First-principles data

monoclinic HfO2 (space group P2_1/c), Au-on-Hf substitution, total spin moment of 0 μB in the +1 charge state and 1 μB in the 0 charge state, with a metastable structure in the 0 charge state by HISS (remark: one charge is never the lowest (negative U); such values missed their lab check) -> vertical optical emission energy, conduction band to defect, charge +1 before capture 2.99 eV, E_abs for electron photoemission to the conduction band from q = 0 (vertical) 5.86 eV
silver subfluoride (Ag2F), at the r2SCAN equilibrium geometry by r2SCAN with spin–orbit coupling -> mean Fermi velocity vF 10.9 ×10⁵ m/s
Pca2₁ HfO2 with Ce on 12.5% of cation sites, the dopants filling neighbouring cation planes one after another along b, no applied stress, Hf28Ce4O64 model cell, single-domain crystal, axis convention: 1 the longest axis, 3 parallel to P on the fluorite-referenced branch by GGA-PBEsol (remark: not checked against measurements) -> piezoelectric coefficient e33 -1.65 C m⁻², piezoelectric coefficient e31 -1.37 C m⁻², piezoelectric coefficient e32 -1.24 C m⁻², piezoelectric coefficient e15 -0.15 C m⁻², piezoelectric coefficient e24 0.71 C m⁻²
ZnMe2 adsorbed on Si(100)-(2×1), with one Cl on each dimer atom, coverage 0.85 per nm², intact by r2SCAN+rVV10 (remark: at best metastable, as a reacted form is lower in r2SCAN+rVV10) -> q_ads (Bader, net) 0.01 e, adsorption-induced vacuum level shift 0.08 eV
gaseous Sn(NEtMe)2, name: bis(ethylmethylamido)tin by ωB97X-D3(BJ) -> zero-point vibrational energy (ZPVE) 6.033 eV
amorphous InGaZnO4, In atom (neighbours O at 2.14, 2.17, 2.18, 2.22, 2.28 and 2.36 Å; nearest metal Zn at 3.12 Å; 5.7 Å from the defect) at an O vacancy (charge +1; the missing O was bonded to 3 In and 1 Ga; nearest metals In at 2.0 Å, In at 2.1 Å, In at 2.4 Å, Ga at 2.4 Å and Ga at 2.9 Å) by LAK on r2SCAN geometries (remark: a learned potential made the glass; this form is never the stable one in HSE06) -> s-projected atomic spin population (PAW sphere) 0.002 electrons, p-orbital spin population in the atom's PAW sphere 0.002 electrons, l = 2 spin population in the atom's PAW augmentation sphere 0.001 electrons
GaP, interstitial Mg atom, defect charge +2, carrier-phonon scattering not included by r2SCAN + T-matrix and Boltzmann transport (remark: this method missed its lab check on dopants that give free carriers; the defect's scattering is probably a little low) -> kL (300 K, defect conc. 1e17 cm⁻³) 104 W/(m K), phonon thermal conductivity at 300 K and a defect density of 1 × 10¹⁸ cm⁻³ 103 W/(m K), lattice thermal conductivity (LTC) with 1 × 10^19 defects/cm^3 at T = 300 K 93.5 W/(m K), lattice heat conductivity for 1 × 10²⁰ defects per cubic centimetre at 300 K 59.4 W/(m K), kL (300 K, defect conc. 1e21 cm⁻³) 26.6 W/(m K)
a free-standing (100) film of 6 cation layers cut from rutile (P42/mnm) TiO2, 2×2 cell, with 2 × (O added as a peroxide) on each face per 54 Å² cell by one-shot HSE06 on r2SCAN+rVV10 orbitals and geometries (remark: not checked against measurements; the k-mesh can miss a band edge) -> E_vac − E_VBM averaged over both surfaces 8.51 eV
the gas-phase dissociative electron attachment e⁻ + IrCl2Br → IrClBr⁻ + Cl by CCSD(T)//ωB97X-D3(BJ) (remark: not checked against measurements) -> thermochemical threshold Eth(0 K) -0.64 eV
BN* → B* + N* on Ru(0001) by rev-vdW-DF2 (remark: this method missed its lab check) -> forward activation barrier from the adsorbed reactant 1.05 eV
the reaction Al(N(CH3)2)I2* → Al(N(CH3)2)I* + I* on Al-terminated θ-CuAl2(001) by harmonic transition-state theory on r2SCAN+rVV10//rev-vdW-DF2 (remark: the same calculation in rev-vdW-DF2 missed its lab check on barriers) -> base-10 logarithm of the forward reaction rate constant in s⁻¹ at 200 °C 10.2, base-10 logarithm of the forward reaction rate constant in s⁻¹ at 300 °C 10.6, base-10 logarithm of the forward reaction rate constant in s⁻¹ at 400 °C 10.9, log10 of the site-normalized backward rate constant in s⁻¹ at unit coverages, 300 °C 8.6, log10 of the reactive sticking probability at 300 °C 0.0
amorphous In-Ga-Zn-O (In:Ga:Zn = 1:3:2), O atom (bonded to 1 In, 2 Ga and 1 Zn; to 1 In and 2 Ga without the defect; 2.27 Å from the defect) at an O vacancy (charge +2; the missing O was bonded to 1 In, 1 Ga and 1 Zn; nearest metals Zn at 2.4 Å, In at 2.5 Å, Ga at 2.8 Å, Zn at 3.1 Å and Zn at 3.3 Å) by HSE06 on r2SCAN geometries (remark: such values missed their lab check; a learned potential made the glass) -> ¹⁷O quadrupole coupling C_Q (eQV_zz/h) -2.80 MHz
Ta(N(CH3)2)2(NH2) adsorbed on N-terminated ε-TaN(10-11) by rev-vdW-DF2 (remark: this method missed its lab check) -> formation energy relative to Ta(s), CH4(g), NH3(g) and H2(g) -0.27 eV
electron-impact cracking of VH2 gas to VH⁺ + H + 2e⁻ by PBE0-D3(BJ)//ωB97X-D3(BJ) (remark: not checked against measurements) -> thermochemical threshold Eth(0 K) 9.45 eV
Pd(110) slab, initially bare, with Cl surface coverage of 4.7 atoms per square nanometre, reaction HCl(g) → Cl(surface) + 1/2 H2(g), periodic surface cell, 0.86 nm² in area by RPBE//r2SCAN+rVV10 (remark: r2SCAN+rVV10 missed its lab check; its electronic state is in doubt; r2SCAN+rVV10's magnetism here may be an artefact) -> average reaction energy from zero to this coverage -0.54 eV
gas-phase ion-pair formation e⁻ + GeH3(OMe) → GeH2(OMe)⁺ + H⁻ + e⁻ by PBE0-D3(BJ)//ωB97X-D3(BJ) (remark: not checked against measurements) -> thermochemical threshold Eth(0 K) 10.11 eV
zinc-blende SiGe, pair made of a P-on-Ge substitution and a Sb-on-Si substitution, chemically ordered alloy, most stable configuration at every charge state by HSE (remark: not checked against measurements) -> donor level (+1/0) above Ev 0.59 eV, d(ET − EV)/dp, +1/0 level -8 meV/GPa, rate of change with pressure of EC − ET for the (+1/0) level -10 meV/GPa
electron-impact cracking of SnF4(C2H4) gas to SnF3(C2H4)⁺ + F + 2e⁻ by r2SCAN-D4//ωB97X-D3(BJ) (remark: not checked against measurements) -> thermochemical threshold Eth(0 K) 12.69 eV
amorphous In-Ga-Zn-O (In:Ga:Zn = 2:1:1), O atom (bonded to 2 In and 1 Ga; 3.39 Å from the defect) at interstitial H (charge -1; as a hydroxyl; nearest metals Ga at 2.4 Å, Zn at 2.6 Å, Ga at 2.6 Å, Ga at 2.6 Å and In at 2.9 Å) by LAK on r2SCAN geometries (remark: such values missed their lab check; a learned potential made the glass; the structure isn't a minimum in HSE06; metals trap two of the electrons, and in HSE06 such forms are almost never as stable as charge +1; includes a lasting rearrangement of the glass) -> ¹⁷O quadrupole coupling C_Q (eQV_zz/h) 4.05 MHz
amorphous Si3N4 with 4.3×10¹⁴ cm⁻² NH2 and 4.3×10¹⁴ cm⁻² NH, reaction N-H* + Hf(NMe2)4 → N-Hf(NMe2)3* + HNMe2 (Hf(NMe2)4 = tetrakis(dimethylamido)hafnium) at a full inhibitor layer of HCOOH (bound by HCOOH + NH2* → CHO2* + NH3; 4.3 per nm²), 1.16 nm² of surface per supercell by optB88-vdW//r2SCAN+rVV10 (remark: not checked against measurements; an unconfirmed saddle; its edge-sharing tetrahedra may be unusually reactive; one patch of a glass that a learned potential made; the slab has a lower form) -> energy of the transition state with respect to the separated reactants -0.57 eV, activation barrier from the adsorbed state 0.66 eV, increase in TS energy caused by the inhibitor, relative to the uninhibited surface, each at its best site 0.37 eV
Cp(ads) + O(ads) → cyclo[CCHCHCHCH](ads) + OH(ads) on the Rh(211) surface by r2SCAN+rVV10//rev-vdW-DF2 (remark: the same calculation in rev-vdW-DF2 missed its lab check; the slab's lower magnetic state isn't used) -> activation energy Ea (reference: reactants adsorbed separately) 1.21 eV
zinc blende GaN with Be on 6.25% of the cation sites and compensating vacancies on 2.08% of the N sites, stress-free, one quasi-random Ga45Be3N47 cell by GGA-PBEsol (remark: not checked against measurements) -> relative energy with respect to the wurtzite phase -4.0 meV per formula unit
MoCl4 + Zn(C2H5)2 → Mo(C2H5)Cl3 + Zn(C2H5)Cl (gas-phase ligand exchange) by ωB97M-V//ωB97X-D3(BJ) (remark: not checked against measurements; a lower saddle may exist) -> enthalpic barrier at 298 K from infinitely separated reactants along the triplet reaction path -12.6 kJ/mol
Si40C44H60 model of a-SiC:H at 42 at% H, reaction Si-H + H2O → Si-OH + H2 of one molecule with one Si-H bond, attack at Si with bonds of 1.49 Å to H and 1.86, 1.90 and 1.92 Å to C, leaving H attached to 1 Si, at one 1.49 Å bond selected for a low-energy TS by PBE0-D3(BJ) on r2SCAN+rVV10 geometries (remark: barely checked against measurements; the glass is a bond-switching model; probably about 0.2 eV too low, to judge by coupled cluster on molecules) -> reaction barrier measured from the free molecule and the empty glass 1.26 eV, ΔE‡ relative to the molecule's lowest minimum beside the bond 1.63 eV
wurtzite-type GaN with beryllium substituted on 12.5% and tin on 12.5% of the cation sites, fully relaxed, single Ga36Be6Sn6N48 SQS, single domain by r²SCAN (remark: not checked against measurements) -> piezoelectric coefficient e33 0.81 C m⁻², piezoelectric coefficient e31 -0.41 C m⁻², piezoelectric coefficient e15 -0.25 C m⁻², substrate-clamped piezoelectric coefficient (e31,f) -0.62 C m⁻²
aqueous reaction Si(NHSiH3)(NH2)2-NH2 + HF + H3O⁺ (Si–N cleavage, silicon nitride cluster model), associative reaction path, 1 M etchant as a preformed complex, 3 added explicit waters by ωB97M-V/SMD//B3LYP-D4 (remark: this method missed its lab check; ωB97M-V's Si-N barriers are far below those from measured etch rates) -> gas-phase ΔEel part of the activation Gibbs energy at 25 °C 4.7 kJ/mol, solvation contribution to the Gibbs free energy of activation (implicit solvent, 25 °C) 38.0 kJ/mol, zero-point energy contribution to the Gibbs free energy of activation at 25 °C -9.1 kJ/mol, thermal enthalpy contribution to ΔG‡ at 25 °C 2.8 kJ/mol, entropic barrier −TΔS‡ at 25 °C -5.3 kJ/mol
the reaction SiHCl* → SiCl* + H* on Ni/Si-terminated NiSi(111) by RPBE//rev-vdW-DF2 (remark: the saddle is mainly another motion than the bond's breaking) -> forward activation barrier from the adsorbed reactant 0.37 eV
amorphous In-Ga-Zn-O (In:Ga:Zn = 10:1:1), O atom (bonded to 3 In; to 4 In without the defect; 3.74 Å from the defect) at interstitial H (charge +1; as a hydroxyl; nearest metals In at 2.6 Å, In at 2.6 Å, Ga at 2.7 Å, In at 3.1 Å and Zn at 3.2 Å) by HSE06 on r2SCAN geometries (remark: such values missed their lab check; a learned potential made the glass; the sign means little, as η is near 1) -> ¹⁷O quadrupole coupling C_Q (eQV_zz/h) 4.80 MHz
formation of Mo(C6H6)* and C6H6* from Mo(C6H6)2* on molybdenum (110) precovered with NH at an areal density of 4.6 × 10¹⁴ cm⁻², slab area 1.75 × 10⁻¹⁴ cm² per cell by optB88-vdW//rev-vdW-DF2 (remark: the same calculation in rev-vdW-DF2 missed its lab check on clean surfaces' barriers; the clean surface's value is doubtful; the saddle is mainly another motion than the bond's breaking; it binds differently on the clean surface) -> ΔETS relative to the clean surface (gas-phase reference for both) 1.59 eV
unsupported (001) nanosheet comprising 6 cationic layers of m-HfO2 (P21/c), 2×1 cell, bare, doped with 2 Y for Hf and 1 O vacancy per 53 Å² cell, dopants in the second cation layer by r2SCAN+rVV10 (remark: this method missed its lab check; includes a move of the O vacancy to the surface; the doped film is only metastable with the dopants in the middle) -> energy of segregation from the film centre (negative if exothermic) -0.469 eV per Y
NiO(Me-amd)* decomposition to NiO* and Me-amd* on Ni(111), Me-amd: N,N'-dimethylacetamidinate by rev-vdW-DF2 (remark: this method puts whole depositions too far uphill) -> reaction energy at infinite separation of the adsorbed species 0.60 eV
uncoated TiN(100) substrate, ordered monolayer of the thiol C12H26S (R-SH → RS* + ½ H2, R = dodecyl) by r2SCAN+rVV10 on rev-vdW-DF2 geometries (remark: not checked against measurements; a small difference, which magnifies errors) -> ΔE per added molecule (3.20 → 3.74 molecules/nm², ΔE < 0 favorable) -2.3 eV, ΔE per added molecule (3.74 → 4.48 molecules/nm², ΔE < 0 favorable) -2.5 eV